Calculated properties

crystal & symmetry & system & functional & result \\
\hline
Ga$_2$Ni$_3$Ge & No. 191 & (0001) surface, different cut, spin-unpolarized & r²SCAN & γ$_{surf}$ 1.42 J/m² \\
TaKO$_2$ & No. 194 & - & HSE06 & calculated E$_g$^dir 1.96 eV \\
HgPbK$_2$S$_4$ & No. 121 & - & r²SCAN+rVV10 & modulus of rigidity 16 GPa; modulus of elasticity in tension 40 GPa \\
Zr$_2$N$_2$Te & No. 137 & - & r²SCAN & cell volume per atom 19.7 Å³ per atom \\